compound; symmetry; case; method; result
MoSSe; Pnma; sheet, 1 layer; r²SCAN+D3(BJ)-ATM; conduction band minimum below the vacuum level 4.13 eV
CaC2-type lanthanum dicarbide(001); -; film 9.8 angstroms in thickness; DFT (LDA); surface energy 1.08 J/m^2